Formula; Space group; Case; Functional; Remark; Result
rhombohedral Al1 Co3 Sc2; R-3m, No. 166; neutral aluminum vacancy, 24-atom cell, from the pure elements; r2SCAN; doubtful: the cells may be in different spin or electronic states, so their differences needn't come from the stated change; formation energy 1.22 eV
triclinic C5 Ge3 Si4 Sn4; P1, No. 1; neutral silicon vacancy (site 1 of 4), 32-atom cell; HSE06; -; density of states within about 0.4 eV of the Fermi level 0.109 states/eV per atom
trigonal Co2 Mo1 Rh1 (11-20) surface; P3m1, No. 156; 6.6 Å film; r2SCAN+rVV10; doubtful: it includes the strain energy of another functional's geometry; surface energy 2.72 J/m2
orthorhombic C1 N2 Nb3; Immm, No. 71; -; r2SCAN; -; volume 11.0 Å³/atom